First-principles data

crystal & space group & case & functional & remark & result & measured \\
\hline
AlAgMg2Te4 & No. 121 & (100) in-plane biaxial strain of -1.5%, no out-of-plane cell relaxation & DSH & - & calculated band gap 3.06 eV & - \\
Cs2AuSb & Cmcm & - & evGW0@r²SCAN & - & calculated smallest direct gap 2.162 eV & - \\
PdMo & No. 51 & - & DFT-PBEsol & - & calculated band gap 0.00 eV & - \\
IrSeF & No. 156 & - & PET-MAD-S 1.6+D3(BJ) (machine-learned potential) & - & volume 16.7 Å³/atom & - \\
Al3Mn4Ti2 & No. 164 & - & DFT (LDA) & doubtful: it includes the strain energy of another functional's geometry & formation energy -0.31 eV/atom & - \\
PtFeMnTi & No. 216 & +0.75% biaxial strain parallel to (001) & DFT-PBEsol & - & density of states within about 0.2 eV of the Fermi level 0.468 states/eV per atom; mean Fermi velocity 3.004 10⁵ m/s; spin polarisation near the Fermi level 42.18 %; largest spin moment on one atom 3.287 μB; magnetocrystalline anisotropy (positive for an easy axis) -0.023 meV/atom; magnetocrystalline anisotropy per volume (positive for an easy axis) -0.275 MJ/m³ & - \\
Mg2Ge2S3Se & No. 166 & - & DFT (r2SCAN) & - & volume 19.4 Å³/atom & - \\
BiLaO2 & No. 166 & - & DFT (r2SCAN) & - & volume 21.1 Å³/atom & - \\
Li2BaSiS3Se & No. 1 & - & MACE-MPA-0 (machine-learned potential) & without LO-TO splitting & highest zone-center phonon frequency 475 cm-1 & - \\
Al2Pd & No. 225 & P = 4 GPa & hybrid DFT (HSE06) & - & density of states within about 0.2 eV of the Fermi level 0.322 states/eV per atom; mean Fermi velocity 12.56 10⁵ m/s & - \\
ScY2BN4 & No. 119 & - & DFT (r2SCAN) & - & density 4.824 g/cm³; mean distance to the nearest neighbour 1.898 Å; lattice constant a 4.896 Å; lattice constant c 8.317 Å; mean distance from the B site to its 2 nearest neighbours 1.527 Å & - \\
C26H12Br4GaS14 & No. 11 & (001) in-plane biaxial strain of +1.6%, no out-of-plane cell relaxation & r²SCAN+D3(BJ) & - & density of states within about 0.4 eV of the Fermi level 0.057 states/eV per atom & - \\
PbNb6Ti & No. 38 & - & DFT-PBEsol & - & calculated band gap 0.00 eV & - \\
Ga7Cd & No. 225 & - & TPSS & - & formation energy -0.01 eV/atom & - \\
Pb5Se2I6 & No. 12 & at the lattice parameters of Pb5S2I6 & rev-vdW-DF2 & - & mean electron effective mass 0.44 m_e & - \\
Y2Ni6AlTl3 & C2/m & +1% biaxial strain in the (100) plane & DFT-PBEsol & - & density of states within about 0.4 eV of the Fermi level 0.860 states/eV per atom; energy relative to the unstrained cell 1.199 meV/atom; mean in-plane stress, positive in tension 1.158 GPa & - \\
B2S2O9 & C2 & - & r²SCAN+D3(BJ) & - & hole mass (harmonic mean over directions) 2.574 m_e & - \\
PbScSe3 & No. 36 & - & rev-vdW-DF2 & - & density of states within about 0.2 eV of the Fermi level 0.426 states/eV per atom & - \\
Ag2O & Pnma & - & LAK & - & reflectance at 589 nm 29.68 %; refractive index at 589 nm 2.777; extinction coefficient at 589 nm 1.237; refractive index at 193 nm 1.476; extinction coefficient at 193 nm 1.199 & Ag2O (Pn-3m): refractive index = 2.7 \\
ZrMo4N4 & No. 87 & - & PET-OMat-S (machine-learned potential) & - & lowest optical phonon at the zone centre (negative if imaginary) -86.19 cm⁻¹ & - \\
Al2Ti & No. 63 & at the lattice parameters of TiSi2 & hybrid DFT (HSE06) & - & density of states within about 0.2 eV of the Fermi level 0.391 states/eV per atom & - \\
ordered Cd0.25Hg0.75S & No. 215 & +1.5% biaxial strain parallel to (110) & TM & - & calculated band gap 0.00 eV & - \\
Cu4Sb6N12O & I-43m & - & DFT-PBEsol & - & density of states within about 0.4 eV of the Fermi level 0.676 states/eV per atom & - \\
OsKOCl4 & No. 12 & - & HSE06+D3(BJ) & doubtful: the k-mesh, or the interpolation on it, may be too coarse & net magnetic moment 0.14 μB/atom & - \\